r2SCAN gives ZnCu2SiTeS3 [Cm] (remark: signs depend on the cell's orientation) a second-order nonlinear coefficient d31 of 22.1 pm/V, a second-order nonlinear coefficient d33 of 17.3 pm/V, a second-order nonlinear coefficient d13 of 11.9 pm/V, a second-order nonlinear coefficient d12 of 5.21 pm/V, a second-order nonlinear coefficient d11 of 4.18 pm/V and a second-order nonlinear coefficient d32 of 3.21 pm/V.
r2SCAN predicts that ScLiAs2O7 [C2] (remark: signs depend on the cell's orientation) has a second-order nonlinear coefficient d22 of 1.60 pm/V, a second-order nonlinear coefficient d14 of 0.70 pm/V, a second-order nonlinear coefficient d23 of -0.52 pm/V and a second-order nonlinear coefficient d16 of 0.31 pm/V.
r2SCAN gives TiAg2TeO6 [R3] (remark: signs depend on the cell's orientation) a second-order nonlinear coefficient d33 of -6.72 pm/V, a second-order nonlinear coefficient d31 of -4.16 pm/V, a second-order nonlinear coefficient d11 of -2.70 pm/V and a second-order nonlinear coefficient d22 of 2.09 pm/V.
r2SCAN predicts that CdCaBaSb2 [Cmc21] (remark: signs depend on the cell's orientation) has a second-order nonlinear coefficient d31 of -24.2 pm/V, a second-order nonlinear coefficient d32 of -5.64 pm/V and a second-order nonlinear coefficient d33 of 5.50 pm/V.
r2SCAN gives Al2Sr2SiO7 [P21] (remark: signs depend on the cell's orientation) a second-order nonlinear coefficient d22 of -0.28 pm/V, a second-order nonlinear coefficient d14 of 0.16 pm/V, a second-order nonlinear coefficient d16 of -0.14 pm/V and a second-order nonlinear coefficient d23 of 0.11 pm/V.
r2SCAN gives BeGeN2 [I-42d] (remark: signs depend on the cell's orientation) a second-order nonlinear coefficient d14 of 3.97 pm/V.
r2SCAN predicts that Au2BaSiSeS3 [P1] (remark: signs depend on the cell's orientation) has a second-order nonlinear coefficient d13 of 8.71 pm/V, a second-order nonlinear coefficient d12 of -7.64 pm/V, a second-order nonlinear coefficient d33 of -3.46 pm/V, a second-order nonlinear coefficient d32 of 3.16 pm/V, a second-order nonlinear coefficient d16 of -2.38 pm/V and a second-order nonlinear coefficient d23 of -1.26 pm/V.
r2SCAN gives ordered Sn0.25Ge0.75Se [Pm] (remark: signs depend on the cell's orientation) a second-order nonlinear coefficient d12 of 69.1 pm/V, a second-order nonlinear coefficient d11 of 44.2 pm/V, a second-order nonlinear coefficient d33 of -19.7 pm/V, a second-order nonlinear coefficient d31 of -17.0 pm/V, a second-order nonlinear coefficient d32 of -1.71 pm/V and a second-order nonlinear coefficient d13 of 1.56 pm/V.
r2SCAN gives BeHgS2 [I-42d] (remark: signs depend on the cell's orientation) a second-order nonlinear coefficient d14 of 27.0 pm/V.
r2SCAN gives SiO2 [Cc] (remark: signs depend on the cell's orientation) a second-order nonlinear coefficient d11 of 0.42 pm/V, a second-order nonlinear coefficient d12 of -0.25 pm/V, a second-order nonlinear coefficient d13 of -0.21 pm/V, a second-order nonlinear coefficient d32 of -0.12 pm/V, a second-order nonlinear coefficient d31 of 0.12 pm/V and a second-order nonlinear coefficient d33 of 0.01 pm/V.
r2SCAN gives BeCdO2 [I-42d] (remark: signs depend on the cell's orientation) a second-order nonlinear coefficient d14 of -4.05 pm/V.
r2SCAN predicts that NbTiBiO6 [P1] (remark: signs depend on the cell's orientation) has a second-order nonlinear coefficient d31 of 2.71 pm/V, a second-order nonlinear coefficient d11 of 2.12 pm/V, a second-order nonlinear coefficient d32 of 1.73 pm/V, a second-order nonlinear coefficient d22 of -1.43 pm/V, a second-order nonlinear coefficient d16 of -1.28 pm/V and a second-order nonlinear coefficient d14 of -1.27 pm/V.
r2SCAN predicts that SnAg2SrSe2S2 [C2] (remark: signs depend on the cell's orientation) has a second-order nonlinear coefficient d23 of -11.9 pm/V, a second-order nonlinear coefficient d22 of -9.47 pm/V, a second-order nonlinear coefficient d16 of 8.32 pm/V and a second-order nonlinear coefficient d14 of 0.72 pm/V.
r2SCAN gives SrInBF6 [P1] (remark: signs depend on the cell's orientation) a second-order nonlinear coefficient d32 of 0.38 pm/V, a second-order nonlinear coefficient d12 of 0.36 pm/V, a second-order nonlinear coefficient d22 of -0.20 pm/V and a second-order nonlinear coefficient d23 of 0.07 pm/V.
r2SCAN predicts that C4H6FN3Zn [I-42d] (remark: signs depend on the cell's orientation) has a second-order nonlinear coefficient d14 of -0.08 pm/V.
r2SCAN gives BaAl2SiS6 [P1] (remark: signs depend on the cell's orientation) a second-order nonlinear coefficient d31 of -2.89 pm/V, a second-order nonlinear coefficient d13 of -1.72 pm/V, a second-order nonlinear coefficient d14 of -1.67 pm/V and a second-order nonlinear coefficient d32 of 1.38 pm/V.